Crystal  Space group  Case  Theory  Remark  Result
V4W3  I4/mmm  -  r²SCAN+SOC  -  density of states within about 0.2 eV of the Fermi energy 0.998 states/eV per atom
In2BAs3  P3m1  -  r2SCAN meta-GGA  -  a-axis lattice constant 4.028 Å; c lattice constant 20.09 Å
MgSc3Pd2  -  (110) surface slab, ≈12 Å thick, Mg → Zn substitution at the outermost Mg sites  r2SCAN meta-GGA  -  theoretical band gap Eg 0.00 eV
Y2Rh2Zn  C2/c  (100) surface, 9.5 Å film  r²SCAN+rVV10  -  density of states within about 0.2 eV of the Fermi energy 0.614 states/eV per atom
Cd5Hg3Se6Te2  P1  neutral cadmium monovacancy (site 4 of 5), relative to the pure elements, supercell of 32 atoms  HSE06 hybrid DFT  doubtful: it includes the strain energy of another functional's geometry  formation enthalpy 3.87 eV
Ag4CdGe2S7  Cc  selenium-for-germanium substitution (site 2 of 2), 1/4 substitution  HSE06 hybrid DFT  -  theoretical maximum bandgap in the neighbourhood of the Fermi energy 1.684 eV; theoretical E_LUMO − E_HOMO 1.684 eV
Hf2B3  Cmcm  -  PET-MAD-S 1.6 (machine-learned potential)  -  B0 183 GPa
Ca2Au3Bi  P6/mmm  scandium-for-calcium substitution (next to 12 Au and 2 Ca), 1/12 substitution  r2SCAN meta-GGA  doubtful  density of states within about 0.4 eV of the Fermi energy 0.322 states/eV per atom